Calculated properties

LiSbS2 [#156] was studied in PBEsol, where its hole effective mass m_h* harmonically averaged over directions equals 0.120 m_0.